Calculated properties

crystal & symmetry & case & theory & result \\
\hline
HfMo$_3$N$_4$ & Pm-3m & in the unit cell of HfTi$_3$N$_4$ & PBEsol+SOC & calculated band gap 0.0 eV \\
ordered Ag$_2$Si$_{0.5}$Ge$_{0.5}$S$_3$ & Cm & - & PET-MAD-S 1.6 (machine-learned potential) & transverse speed of sound in a polycrystal 1.474 km/s; elastic Debye temperature 178.3 K \\
ordered Zr$_{0.25}$Hf$_{0.75}$C & Cmmm & in the unit cell of ZrTa$_3$C$_4$ & LAK & density of states within about 0.2 eV of the Fermi level 0.111 states/eV per atom \\
BaBi$_2$Hf & R-3m & - & PET-OMat-S (machine-learned potential) & elastic constant C44 37.75 GPa; Poisson's ratio (Hill average) 0.272; longitudinal speed of sound in a polycrystal 2.924 km/s; transverse speed of sound in a polycrystal 1.637 km/s; elastic Debye temperature 166.5 K \\